Computed values

Task: estimate the MACE-MPA-0 (machine-learned potential) result for a neutral O interstitial defect in LaPdAl11 (P-1) (26-atom cell, from the pure elements).
Answer: ΔE_f -4.18 eV

Q: What does r2SCAN give for a substitutional Pb impurity at the In site (site 3 of 3) in In3Al5N8 (Cm) (1 in 9)?
A: The lattice constant a is 12.08 Å, the lattice parameter b is 3.256 Å, the unit-cell parameter c is 11.42 Å, the avg. dopant–NN distance (4 neighbors) is 2.217 Å and the relative change in volume per atom is 1.064 %.

Task: estimate the PBEsol result for Ta2CoNi5Al4 (I4/mmm).
Answer: ΔE_f -0.51 eV/atom

Q: What does HSEsol give for ZrTaC (P2/m)?
A: The mean atomic volume is 15.1 Å³ per atom.

Q: What does r²SCAN+rVV10 give for a substitutional Ni impurity at the W site in α-tungstia (P4/ncc) (25% Ni)?
A: The net spin magnetization integrated over the cell is 2 Bohr magnetons and the largest local spin magnetic moment μ_spin is 0.958 Bohr magnetons.

Q: What does r²SCAN+SOC give for a neutral Ti monovacancy (site 2 of 3) in NbTi5Si6 (Immm) (24-atom cell, from the pure elements) (remark: doubtful: it includes the strain energy of another functional's geometry)?
A: The ΔE_f is 1.86 eV.

Task: estimate the r²SCAN+D3(BJ)-ATM+SOC result for the (11-20) surface of YAuSi (P63mc) (4.3 Å film).
Answer: VBM depth below vacuum 4.26 eV

Task: estimate the HSE06 result for Ru4Rh3(0001) surface (P6_3/m) (6.4 Å film).
Answer: computed electronic band gap 0.00 eV